Calculations on the neutral N vacancy (V_N) in CuH3NCl (space group I213, #199) (48-atom simulation cell) with PBEsol+D3(BJ) yield a net μ_spin per cell of 0.999 Bohr magnetons and a largest local magnetic moment (spin contribution) of 0.163 Bohr magnetons.

With PET-OMat-S (machine-learned potential), we obtain for the (110) intermetallic Sr2Au2Bi surface (space group Cmmm, #65) (9.0 Å thick) a surface energy per unit area of 0.6 J/m^2.